Calculated properties

PBEsol run on Rb2CaMgAs2 (P-4m2, No. 115) finished: lowest optical phonon at the zone centre (negative if imaginary) = 62.86 cm⁻¹
MACE-MPA-0 (machine-learned potential) run on Sc2CuAgO4 (P-6m2) finished: lowest optical phonon at the zone centre (negative if imaginary) = 36.85 cm⁻¹